free-standing rhombohedral (R3) HfO$_2$(111) slab with 5 cation layers, indexed on a 5.1 × 5.1 × 5.1 Å cell, with 2 × (O replaced by NH) on each face per 44 Å² cell, faces named by its polarization as cut by r2SCAN+rVV10 (remark: not checked against measurements; the film left that phase as it relaxed, and what it became depends on the search) → d$_{avg}$(NH–cation) for 3-fold coordination at the positive polar surface 2.31 angstrom, average Bader charge of NH coordinated to 3 cations on the positively polarized surface -1.24 e, average bond length of 3-fold coordinated O at the positive polar surface 2.18 angstrom, mean QTAIM charge of O with 3 nearest-neighbour cations at the polarisation's positive face -1.35 e, average bond length of 4-fold coordinated O at the positive polar surface 2.19 angstrom, mean QTAIM charge of O with 4 nearest-neighbour cations at the polarisation's positive face -1.34 e